Simulation summary

HfNb3O8 in Pmmm; PET-OMat-S (machine-learned potential); V/N: 12 A^3/atom
CaMgGe (110) surface in F$\bar{4}$3m, film 14.4 angstroms in thickness; WC; EA: 2.5 eV
MgCd$_{2}$ZnTe$_{4}$ (010) surface in Cm, film 6.9 angstroms in thickness; MACE-MPA-0 (machine-learned potential); surface energy σ: 0.2 J m-2
VSn$_{4}$S$_{10}$ in C2/m, sheet, 1 ML; LDA; total magnetic moment per atom: 0.1 μB per atom